First-principles data

sodium copper gold oxide Na<sub>5</sub>Cu<sub>3</sub>Au<sub>2</sub>O<sub>10</sub> (C2/m, no. 12) by r2SCAN+rVV10 => shear modulus 35 GPa, Young's modulus 91 GPa